Simulation summary

[r2SCAN] Ti₅GaSb₂ [I4/mcm]: vibrational free energy F_vib at T = 50 K = 35 meV per atom, vibrational free energy F_vib at T = 100 K = 33 meV per atom, vibrational free energy F_vib at T = 200 K = 17 meV per atom, vibrational free energy F_vib at T = 298 K = -9 meV per atom, vibrational free energy F_vib at T = 600 K = -130 meV per atom, vibrational free energy F_vib at T = 1000 K = -351 meV per atom
[r2SCAN] RbPd2F5 [Imma]: vibrational free energy F_vib at T = 50 K = 42 meV per atom, vibrational free energy F_vib at T = 100 K = 38 meV per atom, vibrational free energy F_vib at T = 200 K = 20 meV per atom, vibrational free energy F_vib at T = 298 K = -8 meV per atom, vibrational free energy F_vib at T = 600 K = -132 meV per atom, vibrational free energy F_vib at T = 1000 K = -356 meV per atom
[r²SCAN+rVV10] Ba₃Si₂P₄ [C2/c]: vibrational free energy F_vib at T = 50 K = 37 meV per atom, vibrational free energy F_vib at T = 100 K = 33 meV per atom, vibrational free energy F_vib at T = 200 K = 14 meV per atom, vibrational free energy F_vib at T = 298 K = -15 meV per atom, vibrational free energy F_vib at T = 600 K = -145 meV per atom, vibrational free energy F_vib at T = 1000 K = -376 meV per atom
[r2SCAN] AgBiIn₄S₈ [R3m]: vibrational free energy F_vib at T = 50 K = 32 meV per atom, vibrational free energy F_vib at T = 100 K = 27 meV per atom, vibrational free energy F_vib at T = 200 K = 6 meV per atom, vibrational free energy F_vib at T = 298 K = -25 meV per atom, vibrational free energy F_vib at T = 600 K = -163 meV per atom, vibrational free energy F_vib at T = 1000 K = -405 meV per atom
[r2SCAN] bcc Cr: vibrational free energy F_vib at T = 50 K = 44 meV per atom, vibrational free energy F_vib at T = 100 K = 43 meV per atom, vibrational free energy F_vib at T = 200 K = 32 meV per atom, vibrational free energy F_vib at T = 298 K = 12 meV per atom, vibrational free energy F_vib at T = 600 K = -90 meV per atom, vibrational free energy F_vib at T = 1000 K = -284 meV per atom
[r2SCAN] RbY(SeO₃)₂ [Pnma]: vibrational free energy F_vib at T = 50 K = 60 meV per atom, vibrational free energy F_vib at T = 100 K = 56 meV per atom, vibrational free energy F_vib at T = 200 K = 42 meV per atom, vibrational free energy F_vib at T = 298 K = 19 meV per atom, vibrational free energy F_vib at T = 600 K = -88 meV per atom, vibrational free energy F_vib at T = 1000 K = -286 meV per atom
[r2SCAN] SnN2 [Pa-3]: vibrational free energy F_vib at T = 50 K = 84 meV per atom, vibrational free energy F_vib at T = 100 K = 83 meV per atom, vibrational free energy F_vib at T = 200 K = 77 meV per atom, vibrational free energy F_vib at T = 298 K = 64 meV per atom, vibrational free energy F_vib at T = 600 K = -5 meV per atom, vibrational free energy F_vib at T = 1000 K = -150 meV per atom
[r²SCAN+rVV10] CuGeO3 [C2/m]: vibrational free energy F_vib at T = 50 K = 73 meV per atom, vibrational free energy F_vib at T = 100 K = 71 meV per atom, vibrational free energy F_vib at T = 200 K = 63 meV per atom, vibrational free energy F_vib at T = 298 K = 47 meV per atom, vibrational free energy F_vib at T = 600 K = -35 meV per atom, vibrational free energy F_vib at T = 1000 K = -199 meV per atom
[r²SCAN+rVV10] BiScS3 [P21/m]: vibrational free energy F_vib at T = 50 K = 34 meV per atom, vibrational free energy F_vib at T = 100 K = 30 meV per atom, vibrational free energy F_vib at T = 200 K = 12 meV per atom, vibrational free energy F_vib at T = 298 K = -17 meV per atom, vibrational free energy F_vib at T = 600 K = -148 meV per atom, vibrational free energy F_vib at T = 1000 K = -380 meV per atom
[r2SCAN] TiW [Cmmm]: vibrational free energy F_vib at T = 50 K = 31 meV per atom, vibrational free energy F_vib at T = 100 K = 28 meV per atom, vibrational free energy F_vib at T = 200 K = 11 meV per atom, vibrational free energy F_vib at T = 298 K = -18 meV per atom, vibrational free energy F_vib at T = 600 K = -148 meV per atom, vibrational free energy F_vib at T = 1000 K = -381 meV per atom
[r²SCAN+U] ZnMn₂GeO₆ [R3]: vibrational free energy F_vib at T = 50 K = 70 meV per atom, vibrational free energy F_vib at T = 100 K = 69 meV per atom, vibrational free energy F_vib at T = 200 K = 61 meV per atom, vibrational free energy F_vib at T = 298 K = 47 meV per atom, vibrational free energy F_vib at T = 600 K = -33 meV per atom, vibrational free energy F_vib at T = 1000 K = -193 meV per atom
[r2SCAN] BaTb₂ZnO₅ [Pnma]: vibrational free energy F_vib at T = 50 K = 50 meV per atom, vibrational free energy F_vib at T = 100 K = 48 meV per atom, vibrational free energy F_vib at T = 200 K = 35 meV per atom, vibrational free energy F_vib at T = 298 K = 14 meV per atom, vibrational free energy F_vib at T = 600 K = -92 meV per atom, vibrational free energy F_vib at T = 1000 K = -289 meV per atom